According to r²SCAN ΔSCF on r²SCAN+rVV10 geometries, an O atom (bonded to Mo) of intact adsorbed MoO2Cl2 on hydroxylated hexagonal La2O3(0001), with 10.0 OH per nm² (coverage 0.83 per nm²) (remark: not checked against measurements; one of several forms of this termination; the surface is metastable, as it has a lower form; partly dissociated, with a bond stretched by over 18%; a bond of the surface opens; a little less sure, as it converged slowly) has a chemical shift ΔEb of the oxygen 1s binding energy relative to oxygen bonded to molybdenum in MoO₂Cl₂ vapour of -4.12 eV and a screening contribution to the O 1s binding energy shift with respect to O bound to Mo in gaseous MoO₂Cl₂ of -1.52 eV.
According to HSE06 ΔSCF, an O atom (bonded to 2 Si at 1.63 Å with an angle of 129°; 2.8 Å from the defect's centre; 2.1 Å into the amorphous SiO2 from the interface) at an O dangling bond (backed by one Si) with added OH (charge 0; 3.0 Å into the amorphous SiO2 from the interface) in a stack of Si(001) with an overlayer of SiO₂ (remark: atoms' shifts narrowly missed their lab check; one small model of the interface) has an EB − ⟨EB⟩ for O 1s (average taken inside the amorphous SiO₂ without the defect) of -0.48 eV.
At the CCSD(T) with a fixed core hole on r²SCAN+rVV10 geometries level, an O atom (bonded to H and C) of gaseous butanol (BuOH) (molecule in isolation) shows a XPS chemical shift of O 1s vs. O bonded to 2 H in H₂O(g) of -1.15 eV.
According to PBEsol ΔSCF on r²SCAN+rVV10 geometries, an O atom (in C7H12HfNO; bonded to H and Hf, and to Ta of the surface) of the adsorbed product of the step O-Hf(C5H5)(NMe2)2* + H2O → O-Hf(C5H5)(NMe2)(OH)* + HNMe2 (earlier: HfCp(NMe2)3 binds at O-H and loses NMe2 as HNMe2) on amorphous Ta₂O₅ surface with OH at an areal density of 4.7 nm⁻² (θ = 0.79 nm⁻²) (remark: not checked against measurements; one small patch, and a learned potential made the glass; the surface is metastable, as it has a lower form; the product may have lower forms) has a XPS chemical shift of O 1s vs. O bonded to 2 H in H₂O(g) of -3.13 eV.
According to r²SCAN ΔSCF, an O atom (neighbours In at 2.08 Å (which has 6 O), In at 2.09 Å (6 O), In at 2.14 Å (6 O)) in amorphous 2:3:1 indium-gallium-zinc oxide (defect-free, melt-quenched sample 7) (remark: not checked against measurements; a learned potential made the glass) has a ΔBE(O 1s) relative to the O mean in the defect-free film of -0.60 eV.
According to HSE06 ΔSCF on r²SCAN geometries, an O atom (of a hydroxyl; neighbours In at 2.17 Å (which has 5 O), In at 2.37 Å (6 O), In at 2.55 Å (6 O); H at 0.993 Å; 0.99 Å from the defect) at interstitial H (charge +1; as a hydroxyl; nearest metals In at 2.4 Å, Zn at 2.6 Å, In at 2.6 Å, In at 2.9 Å and Ga at 3.0 Å) in amorphous 3:1:1 indium-gallium-zinc oxide (remark: a learned potential made the glass; without the cell's charged background, about 0.2 eV higher per unit of positive charge) has a ΔBE(O 1s) relative to the O mean in the defect-free film of 1.25 eV.
At the LAK ΔSCF on r²SCAN geometries level, an O atom (neighbours Zn at 1.94 Å (which has 4 O), Zn at 2.01 Å (4 O), Zn at 2.06 Å (4 O), In at 2.17 Å (6 O)) in amorphous 1:3:2 indium-gallium-zinc oxide (defect-free, melt-quenched sample 8) (remark: not checked against measurements; a learned potential made the glass) shows a ΔBE(O 1s) relative to the O mean in the defect-free film of -0.45 eV.
According to HSE06 ΔSCF, an O atom (bonded to 1 H at 0.97 Å, 1 Zn at 2.02 Å, 1 In at 2.18 Å and 1 Hf at 2.30 Å; bonded to the added H; 0.1 Å into the amorphous InGa3Zn2O8 from the interface) at a Ga vacancy with added H (charge +1; spin moment 1 μB; 1.4 Å into the amorphous InGa3Zn2O8 from the interface) in a stack of amorphous HfO2 on amorphous InGa3Zn2O8 (remark: atoms' shifts narrowly missed their lab check; one small model of the interface; the mean of any spin-split line; includes a wider rearrangement of the stack; atoms move off their sites; the passivant doesn't stay bonded at the defect) has an O 1s binding energy shift with respect to the same atom without the defect of 2.31 eV.
According to PBEsol ΔSCF on r²SCAN geometries, an O atom (bonded to 1 Si at 1.60 Å and 1 La at 2.20 Å with an angle of 137°; bonded to the added La; 4.5 Å into the amorphous SiO2 from the electrode's outer plane) at La on Si's site (3.0 Å into the amorphous SiO2 from the electrode's outer plane) in a stack of metal-insulator-metal stack (amorphous SiO₂, W(110) electrodes, O excess of 1.8 atoms/nm²) (remark: atoms' shifts narrowly missed their lab check; one small model of the interface; the stack has a lower, rebuilt form; includes a wider rearrangement of the stack; atoms move off their sites) has an O 1s binding energy shift with respect to the same atom without the defect of -1.98 eV, an O 1s core-level shift in the initial-state approximation, with respect to the same atom in the absence of the defect of -1.31 eV and a core-hole screening contribution to the O 1s shift with respect to the same atom in the absence of the defect of -0.67 eV.
According to HSE06 ΔSCF on r²SCAN+rVV10 geometries, an O atom (in HO4Ru; bonded to H and Ru; accepting an H bond from O) of reacted RuO4 (turned into HO4Ru (with H from the slab, on Ge)) on Ge(100)-(2×1), with one OH and one H on each dimer, and every OH on the same side of the row (coverage 0.78 per nm²) (remark: not checked against measurements; other products may be lower) has a chemical shift ΔEb of the oxygen 1s binding energy relative to oxygen bonded to ruthenium in RuO₄ vapour of -3.61 eV.
At the HSE06 ΔSCF on r²SCAN geometries level, the (C_Al + Ca_Al) complex in alpha-Al₂O₃ (charge 0, atom: O with 1 C at 1.25 Å, 1 Al at 2.13 Å and 1 Ca at 2.14 Å, 1.3 Å from the defect) (remark: such values missed their lab check) shows an O 1s binding energy shift with respect to the pristine bulk of 2.04 eV.
According to r²SCAN ΔSCF, an O atom (neighbours Zn at 1.89 Å (which has 4 O), Zn at 1.92 Å (4 O), Zn at 2.04 Å (3 O), Zn at 2.10 Å (4 O); 2.46 Å from the defect) at an O vacancy holding one H (charge -1; as H on metal; the missing O was bonded to 4 Zn; nearest metals Zn at 1.6 Å, Zn at 1.6 Å, Zn at 1.8 Å, Zn at 2.1 Å and Zn at 3.3 Å) in amorphous In-Zn oxide (In:Zn = 1:2) (remark: not checked against measurements; a learned potential made the glass; it may ionize in a larger cell; metals trap two of the electrons, and in HSE06 such forms are almost never as stable as charge +1; without the cell's charged background, about 0.2 eV higher per unit of positive charge) has a ΔBE(O 1s) relative to the O mean in the defect-free film of -0.11 eV.
According to PBEsol ΔSCF on r²SCAN+rVV10 geometries, an O atom (bonded to C, and to Zn of the surface) of intact adsorbed acetic acid on bare zinc-blende ZnS(110) (θ = 0.82 nm⁻²) (remark: not checked against measurements) has a chemical shift ΔEb of the oxygen 1s binding energy relative to oxygen bonded to carbon in AcOH vapour of -0.20 eV.
According to HSE06 ΔSCF on r²SCAN geometries, the (B_Si + Cuᵢ) complex in quartz (SiO₂) [P3₂21] (charge 0, atom: O with 1 B at 1.52 Å, 1 Si at 1.62 Å and 1 Cu at 2.04 Å, 1.5 Å from the defect) (remark: such values missed their lab check) has an O 1s binding energy shift with respect to the pristine bulk of -0.62 eV.
At the r²SCAN ΔSCF level, a random atom in amorphous In-Ga-Zn oxide (In:Ga:Zn = 1:1:2) (defect-free) (remark: not checked against measurements; a learned potential made the glass) shows a chemical shift of the O 1s binding energy with respect to its average in the defect-free film, averaged over the 3 O atoms bound to 1 In and 2 Zn of -0.63 eV, a chemical shift of the O 1s binding energy with respect to its average in the defect-free film, averaged over the 9 O atoms bound to 1 In and 3 Zn of -0.09 eV, an avg. ΔBE(Zn 2p) (16 sites, vs. mean Zn BE of the defect-free film) of -0.04 eV, a lowest of 16 site-resolved zinc 2p binding-energy shifts, with the zinc mean in the defect-free film taken as zero of -0.52 eV and a Zn 2p core-level binding energy shift relative to the Zn average in the defect-free film (maximum over 16 sites) of 0.40 eV.
According to LAK ΔSCF on r²SCAN geometries, an O atom (neighbours Ga at 1.82 Å (which has 4 O), Zn at 1.98 Å (4 O), Zn at 1.99 Å (4 O); 2.93 Å from the defect) at an O vacancy with one H 3.8 Å away (charge -1; as H on metal; the missing O was bonded to 1 In, 1 Ga and 2 Zn; the metals nearest to the vacant site are Zn at 1.6 Å, In at 1.6 Å, Zn at 2.1 Å, Zn at 2.4 Å and Ga at 2.9 Å) in amorphous In-Ga-Zn oxide (In:Ga:Zn = 1:1:4) (remark: not checked against measurements; a learned potential made the glass; it may ionize in a larger cell; metals trap two of the electrons, and in HSE06 such forms are almost never as stable as charge +1; without the cell's charged background, about 0.2 eV higher per unit of positive charge) has a ΔBE(O 1s) relative to the O mean in the defect-free film of 0.21 eV.